{"compound": "[As(C3H2O4)(OH)4]- in aqueous media", "system": "trigonal bipyramidal, singlet, ligand bound by 1 carboxyl O; ligand, in any protonation state: malonate", "method": "B3LYP-D4/C-PCM with 12 explicit outer waters", "As–O(ligand carboxyl) bond distance (mean) [angstrom]": 2.013, "As–O(H) bond length (avg.) [angstrom]": 1.752, "number of hydrogen bonds donated to outer-sphere water molecules": 2, "number of hydrogen bonds accepted from outer-sphere water molecules": 6}